Compound	System	Theory	Result
gas-phase ligand-exchange TS for RuOF₄ + Al(C₂H₅)₃ → RuO(C₂H₅)F₃ + Al(C₂H₅)₂F	singlet PES	ωB97X-V	Ru-F distance (breaking bond) 1.93 Å; Ru-F Mayer bond order (breaking bond) 0.56; Al-C distance (breaking bond) 2.03 Å; Al-C Mayer bond order (breaking bond) 0.86; Ru-C distance (forming bond) 3.07 Å; Ru-C Mayer bond order (forming bond) 0.18
vapor-phase conversion of RuF₅ and AlI₃ into RuF₄I and AlFI₂ by exchange of ligands	-	ωB97X-D3(BJ)	Ru-F distance (reacting bond in the first reactant) 1.83 Å; Ru-F Mayer bond order (reacting bond in the first reactant) 0.89; Hirshfeld charge on the Ru in the first reactant 1.02 e; Al-I distance (reacting bond in the second reactant) 2.43 Å; Al-I Mayer bond order (reacting bond in the second reactant) 1.29; Hirshfeld charge on the Al in the second reactant 0.35 e